DFT results

ZrTi2N3 (P-3m1), Pb at the Zr position, 1 in 8 by HSE06 hybrid DFT => average DOS within approximately ±0.4 eV of the Fermi level 0.297 states/eV per atom
CaPt3P (Pm) by HSE12s => average DOS within approximately ±0.4 eV of the Fermi level 0.389 states/eV per atom